First-principles data

Calculations on a Si dangling bond (backed by two Si and one O) with added F (charge 0; 0.2 Å into the amorphous SiO2 from the Si/SiO2 interface at the channel's upper face; nearest its centre are F at 0.8 Å, Si at 0.8 Å and O at 2.0 Å) in a stack of HfO2 on (001) Si with a nitrided SiO2 IL with PBEsol on HSE06 geometries (remark: atoms' shifts narrowly missed their lab check; one small model of the interface) yield an initial-state Si 2p binding-energy shift caused by the defect (one atom 0.8 Å from the defect's centre) of 0.64 eV, an initial-state O 1s binding-energy shift caused by the defect (one atom 2.0 Å from the defect's centre) of 0.14 eV, an initial-state Si 2p binding-energy shift caused by the defect (mean over 2 atoms 2.7 Å from the defect's centre) of 0.00 eV, an initial-state O 1s binding-energy shift caused by the defect (one atom 3.5 Å from the defect's centre, the lower in value of 2 sorts there) of -0.14 eV, an initial-state O 1s binding-energy shift caused by the defect (one atom 3.5 Å from the defect's centre, the higher in value of 2 sorts there) of -0.05 eV and an initial-state Si 2p binding-energy shift caused by the defect (one atom 3.6 Å from the defect's centre) of 0.08 eV.
Calculations on a Si dangling bond (backed by three O) (charge +1; 5.7 Å into the amorphous SiO2 from the interface; nearest its centre are Si at 0.0 Å, O at 1.5 Å and O at 1.5 Å) in a stack of nitrided SiO2 on Si0.75Ge0.25(110) coherently strained to Si with PBEsol on HSE06 geometries (remark: atoms' shifts narrowly missed their lab check; one small model of the interface) yield an initial-state Si 2p binding-energy shift caused by the defect (one atom 0.0 Å from the defect's centre) of 2.98 eV, an initial-state O 1s binding-energy shift caused by the defect (one atom 1.5 Å from the defect's centre, the 3rd highest in value of 3 sorts there) of 2.15 eV, an initial-state O 1s binding-energy shift caused by the defect (one atom 1.5 Å from the defect's centre, the 2nd highest in value of 3 sorts there) of 2.24 eV, an initial-state O 1s binding-energy shift caused by the defect (one atom 1.5 Å from the defect's centre, the highest in value of 3 sorts there) of 2.33 eV, an initial-state Si 2p binding-energy shift caused by the defect (mean over 2 atoms 3.1 Å from the defect's centre, the lower in value of 2 sorts there) of 1.08 eV and an initial-state Si 2p binding-energy shift caused by the defect (one atom 3.1 Å from the defect's centre, the higher in value of 2 sorts there) of 1.16 eV.
With PBEsol on HSE06 geometries, we obtain for interstitial H (charge -1; 3.5 Å into the amorphous SiO2 from the interface; nearest its centre are H at 0.0 Å, Si at 1.5 Å and O at 2.2 Å) in a stack of SiO2/4H-SiC(11-20) system with nitrogen incorporation (remark: atoms' shifts narrowly missed their lab check; one small model of the interface) an initial-state Si 2p binding-energy shift caused by the defect (one atom 1.5 Å from the defect's centre) of -1.94 eV, an initial-state O 1s binding-energy shift caused by the defect (one atom 2.2 Å from the defect's centre) of -2.11 eV, an initial-state O 1s binding-energy shift caused by the defect (one atom 2.3 Å from the defect's centre) of -2.03 eV, an initial-state O 1s binding-energy shift caused by the defect (one atom 2.4 Å from the defect's centre) of -1.68 eV, an initial-state O 1s binding-energy shift caused by the defect (one atom 3.1 Å from the defect's centre) of -0.64 eV and an initial-state Si 2p binding-energy shift caused by the defect (one atom 3.1 Å from the defect's centre) of -1.24 eV.
With PBEsol on HSE06 geometries, we obtain for a Si dangling bond (backed by two Ge and one O) with added Cl (charge 0; 0.5 Å into the amorphous SiO2 from the Si0.75Ge0.25/SiO2 interface at the channel's lower face; nearest its centre are Si at 1.0 Å, Cl at 1.0 Å and O at 2.1 Å) in a stack of HfO2/SiO2/Si0.75Ge0.25(001) (channel strained to Si) (remark: atoms' shifts narrowly missed their lab check; one small model of the interface; the alloy is an ordered stand-in) an initial-state Si 2p binding-energy shift caused by the defect (one atom 1.0 Å from the defect's centre) of 0.67 eV, an initial-state O 1s binding-energy shift caused by the defect (one atom 2.1 Å from the defect's centre) of 0.07 eV, an initial-state Ge 2p binding-energy shift caused by the defect (one atom 2.9 Å from the defect's centre) of 0.05 eV, an initial-state Ge 2p binding-energy shift caused by the defect (one atom 3.0 Å from the defect's centre) of 0.08 eV, an initial-state O 1s binding-energy shift caused by the defect (one atom 3.7 Å from the defect's centre, the lower in value of 2 sorts there) of -0.10 eV and an initial-state O 1s binding-energy shift caused by the defect (one atom 3.7 Å from the defect's centre, the higher in value of 2 sorts there) of -0.02 eV.